Crystal  Space group  Case  Functional  Remark  Result
an O vacancy near the interface of nitrided SiO2 on the polar faces of 4H-SiC  -  2.1 Å into the amorphous SiO2 from interface 1, the Si face, (0001), of 4H-SiC against nitrided SiO2, total charge 0, reaction: Si-Si + HF → Si-F + H-Si  r2SCAN + transition-state theory with a kT/h prefactor  one path at one site in one model; an end point may not be fully relaxed; not checked against measurements  base-10 logarithm of the zero-point-corrected forward rate in s⁻¹ at 125 °C 4.4; base-10 logarithm of the zero-point-corrected forward rate in s⁻¹ at 400 °C 8.1; log10(k_rev/s⁻¹) with zero-point energy correction at 125 °C -27.6; log10(k_rev/s⁻¹) with zero-point energy correction at 400 °C -10.8
adsorbate-free Si(100) with tilted dimers in a p(2×2) arrangement  -  band of the C-C stretch of CH bonded to two C and Hf (mixed with the bend of CH bonded to two C and Hf; the higher in wavenumber of 2 such; 2 modes per cell) at the reacting site after the step HfCp(NMe2)3 → Hf(C5H5)(NMe2)2* + NMe2*, 1.2 nm² surface cell  r2SCAN+rVV10  not checked against measurements; the product may have lower forms  infrared intensity I⊥ (per cell, field perpendicular to the surface plane) 1.1 km/mol
HfZrO4  Pc  Ti on Hf's site next to interstitial H, polar orthorhombic phase, Hf and Zr in alternate (001) planes, charge +1  r2SCAN meta-GGA  -  atoms-in-molecules (AIM) charge of one oxygen atom 1.2 Å from the defect's center -1.33 e; atoms-in-molecules (AIM) charge of one oxygen atom 1.7 Å from the defect's center -1.29 e; atoms-in-molecules (AIM) charge of one oxygen atom 1.9 Å from the defect's center -1.28 e; average partial charge from Bader analysis of 2 oxygen atoms 2.7 Å away from the defect center -1.29 e; atoms-in-molecules (AIM) charge of one oxygen atom 2.8 Å from the defect's center -1.28 e; atoms-in-molecules (AIM) charge of one oxygen atom 3.0 Å from the defect's center -1.29 e
Cl-precovered Mo(321) (7.2 Cl per nm²) with adsorbed MoOCl4  -  supercell area of 1.11 nm²  optB88-vdW//rev-vdW-DF2  the same calculation in rev-vdW-DF2 missed its lab check on clean surfaces; an adsorbed state may be short-lived; it may split as it lands  ΔE_ads (negative for stable adsorption) -2.58 eV; shift in adsorption energy vs. the clean surface (positive if weaker) 4.21 eV
GaN(0001) surface with 75% of the surface Ga sites terminated by OH and 25% by H2O  -  band of the O-H stretch of OH bonded to Ga (2 modes per cell), 1.0 nm² surface cell  rev-vdW-DF2  not checked against measurements; the slab has an unscreened polarization field  infrared intensity I⊥ (per cell, field perpendicular to the surface plane) 14 km/mol
a regular Si-O bond near the interface of amorphous Y2O3 on amorphous SiO2  -  0.7 Å into the amorphous SiO2 from interface 1, total charge 0, reaction: among the atoms of Si-O + a free H atom, a step that breaks Y-O, Y-O and Si-O and forms Y-O, Y-O, Y-O and O-H  LC-ωPBE  one path at one site in one model; an end point may not be fully relaxed; may include a change elsewhere in the stack; not checked against measurements  reactant-state energy relative to the neutral site and a H atom in vacuum 0.29 eV; E_fin relative to the isolated neutral site and a free H atom -0.26 eV
7.6×10²⁰ cm⁻³ Zn-doped SiC (polytype 3C, F-43m, Si-site dopant fraction 1.56%)  -  non-SOC calculation, ordered array of neutral impurities, host at its undoped r2SCAN lattice constants  TASK on r2SCAN geometries  not checked against measurements; one dopant per cell can't show mixed charge states  host-band free-carrier count per dopant 0.00
gaseous InF(NH2)2  -  name: diamidofluoroindium  G0W0@ωB97X-D3(BJ)//ωB97X-D3(BJ)  not checked against measurements  IE of occupied level 2, numbered from the top with degenerate levels merged 10.3 eV; IE of occupied level 3, numbered from the top with degenerate levels merged 12.5 eV; IE of occupied level 4, numbered from the top with degenerate levels merged 13.0 eV; IE of occupied level 5, numbered from the top with degenerate levels merged 13.4 eV; IE of occupied level 6, numbered from the top with degenerate levels merged 15.3 eV; IE of occupied level 7, numbered from the top with degenerate levels merged 16.5 eV
CH2N_ads → HCN_ads + H_ads on aluminum-terminated Ni2Al3(10-11)  -  -  optB88-vdW//rev-vdW-DF2  not checked against measurements  ΔrE for separately adsorbed species 0.07 eV
SiC  P63mc  Al on Si's site at the C core of the basal 90° Shockley partial, 4H polytype, Burgers vector 1/3⟨1-100⟩, line along ⟨11-20⟩, glide plane (0001), core structure: glide set, with the single-period reconstruction, one defect per 12.3 Å of line  HSE06 on r2SCAN geometries  not checked against measurements  stable q (core site, EF − EV = Eg/2) -1 e; most stable charge state in the bulk with the Fermi level at mid-gap -1 e; charge transition level ε(0/-1) at the dislocation core, relative to the bulk VBM 0.74 eV
a-InGaZnO4 (cooling rate 270 K/ps)  -  O atom (bonded to 2 In and 1 Ga; 3.76 Å from the defect) at an O vacancy with one H 2.7 Å away (charge -1; as H on metal; the missing O was bonded to 1 In, 1 Ga and 1 Zn; the metals nearest to the vacant site are In at 1.3 Å, Ga at 1.6 Å, Zn at 2.7 Å, In at 3.1 Å and Ga at 3.4 Å)  HSE06 on r2SCAN geometries  such values missed their lab check; a learned potential made the glass; metals trap two of the electrons, and in HSE06 such forms are almost never as stable as charge +1  NQCC C_Q for ¹⁷O 5.02 MHz
silicon carbodiimide nitride (Si2CN4)  Aea2, orthorhombic  substitutional vanadium on the carbon site  DD-RSH-CAM  -  d_min(V–N), q = -1 1.69 Å; Δr(V) from the lattice site, q = -1 1.12 Å; d_min(V–N), q = -2 1.71 Å; Δr(V) from the lattice site, q = -2 1.15 Å; d_min(V–N), q = -4 1.72 Å; Δr(V) from the lattice site, q = -4 1.16 Å
amorphous form of Ga2O3  -  O atom (bonded to 3 Ga; 2.41 Å from the defect) at an O vacancy (charge 0; the missing O was bonded to 3 Ga; nearest metals Ga at 1.4 Å, Ga at 1.8 Å, Ga at 2.2 Å, Ga at 2.8 Å and Ga at 3.0 Å)  r2SCAN meta-GGA  such values missed their lab check; a learned potential made the glass  NQCC C_Q for ¹⁷O 4.75 MHz; quadrupolar asymmetry parameter ηQ 0.58
acid dissociation [Hf(C6H4O2)2(H2O)3] ⇌ [Hf(C6H4O2)2(OH)(H2O)2]⁻ + H⁺ in water  -  ligand, in any protonation state: catecholate  PBE0-D3(BJ)/SMD//B3LYP-D4 with 12 explicit outer waters  the same calculation in ωB97M-V/SMD missed its lab check; the method's mean absolute error on like measurements is 2.2 log units  pK_a at 25 °C 4.9
CH3CCH_ads → CH2CCH_ads + H_ads on aluminum-terminated NiAl(100)  -  -  rev-vdW-DF2  -  stretched C-H bond length in the TS geometry (bond breaking) 1.56 Å; TS imaginary mode frequency with a frozen slab (absolute value) 1158 cm^-1; q_ads(TS), net Bader charge -2.65 e; ZPE(TS) − ZPE(reactant state) -0.16 eV
diffusion of the pair of substitutional P and a vacancy on Si sites along the (211) twin boundary in C11b WSi2  -  -  r2SCAN meta-GGA  not checked against measurements  segregation energy relative to the same defect in bulk WSi2 (negative = favourable) -0.69 eV
aluminum nitride (AlN)  -  substitutional carbon on the aluminum site, total magnetization (μB): 1 for q = +2, 0 for q = +1  HISS  such values missed their lab check  vertical PL energy, conduction band electron captured by the defect at q = +2 4.26 eV; Franck-Condon photoionization energy for hole release from charge +2 2.36 eV
GaAlAs2 in the P-4m2 structure with 1.56% substitution of As by Si (3.4×10²⁰ cm⁻³)  -  ordered alloy, periodically repeated neutral dopants, lattice constants fixed at the undoped r2SCAN values  r2SCAN meta-GGA  not checked against measurements  direction-averaged linear strain of the lattice at zero stress 0.006 %; c-axis strain εc for an unconstrained cell 0.031 %; lattice strain perpendicular to the c axis upon cell relaxation -0.007 %; linear lattice strain per unit dopant concentration 0.17 Å3; calculated shift in band-gap energy when only the dopants' lattice strain is included -0.001 eV
Si-Si bond scission by HF(aq) in SiF3-Si(SiH3)(GeH3)2 (a molecular model of SiGe)  -  associative pathway, 3 additional explicit waters, etchant concentration 1 mol/L  r2SCAN-D4/SMD//B3LYP-D4  this method missed its lab check; B3LYP-D4 and ωB97M-V disagree, so the saddle may be misplaced; a lower path may exist  free energy of activation ΔG_act (25 °C, max. rise from reactants or any prior minimum) 77.1 kJ/mol; log10 of the per-bond transition state theory rate in s⁻¹ at 25 °C in 1 M etchant -0.7
titanium monosilicide (TiSi)  Pnma, orthorhombic  freestanding (100) thin film (t = 1.95 nm), 24-atomic-layer slab, Ti-terminated on both sides, unrelaxed spacing of 0.86 Å to the subsurface Si layer  PBEsol on rescaled r2SCAN geometries  this method missed its lab check on elements' work functions  electron work function 2.99 eV
gaseous PH2(NH2)  -  name: aminophosphine  binary-encounter-Bethe (BEB) theory on G0W0 levels//ωB97X-D3(BJ)  not checked against measurements  electron-impact total ionization cross section (TICS) at 70 eV 7.38 Å²; electron-impact total ionization cross section (TICS) at 100 eV 7.01 Å²; electron-impact total ionization cross section (TICS) at 200 eV 5.38 Å²; electron-impact total ionization cross section (TICS) at 500 eV 3.07 Å²; electron-impact total ionization cross section (TICS) at 1000 eV 1.84 Å²
rhombohedral Bi2Se3  R-3m  interstitial Pd  r2SCAN+rVV10 with HSE06 band edges  a lower state may be missing; spin-orbit coupling matters here, and is left out; less sure for a partly filled d or f shell; a charge may not be stable; this method missed its lab check  ε(+2/+1) − Ev 0.23 eV; Ec − ε(+2/+1) 0.58 eV; ε(+1/0) − Ev 0.45 eV; Ec − ε(+1/0) 0.36 eV
amorphous In-Ga oxide (In:Ga = 3:1)  -  O atom (bonded to 2 In and 1 Ga; 3.39 Å from the defect) at an O vacancy (charge +2; the missing O was bonded to 2 In and 2 Ga; nearest metals Ga at 2.3 Å, In at 2.3 Å, Ga at 2.4 Å, In at 2.6 Å and Ga at 3.4 Å)  HSE06 on r2SCAN geometries  such values missed their lab check; a learned potential made the glass; includes a lasting rearrangement of the glass  NQCC C_Q for ¹⁷O 6.51 MHz
anatase cell of 16 TiO2 units with indium replacing 1 of the titanium atoms and 1 H in the interstices  -  most favorable arrangement found, cell and ions relaxed, space group Pm, axes referred to ideal anatase, a ≤ b  DFT-LDA  the same calculation in r2SCAN+rVV10 missed its lab check; the cell is polar, so this may be a frozen ferroelectric's response  soft-mode frequency along the a axis 56 cm^-1; ω_soft (E ∥ b) 238 cm^-1; soft-mode frequency along the c axis 314 cm^-1; soft-mode fraction of the ionic dielectric tensor component ε_ion,aa 0.17; relative contribution of the soft mode to the lattice dielectric constant along b 0.58; fraction of the c-axis ionic permittivity due to the soft mode 0.16